According to HISS, O-deficient site (V_O) with 2 H added, close to the a-Al2O3/a-InGaZn4O7 interface (6.4 angstroms inside the InGaZn4O7 (amorphous) from interface 1) (remark: one site in one model; one charge is only metastable; the glass itself may hold the carrier; the passivant doesn't stay bonded at the defect; a nearby site is lower; a lower state of another sort isn't counted; includes a wider rearrangement of the stack; the same calculation in HSE06 missed its lab check) has a transition level above valence band of amorphous InGaZn4O7 (+2/+1) of 4.34 eV.

According to DFT (r2SCAN), substitutional N on an O site near the amorphous HfO2/amorphous InGaZn4O7 interface (2.7 angstroms inside the InGaZn4O7 (amorphous) from interface 1) (remark: one site in one model; the glass itself may hold the carrier; includes a wider rearrangement of the stack; the same calculation in HSE06 missed its lab check) has a transition level above valence band of amorphous InGaZn4O7 (+3/+2) of 0.63 eV and a transition level above valence band of amorphous InGaZn4O7 (+2/0) of 0.79 eV.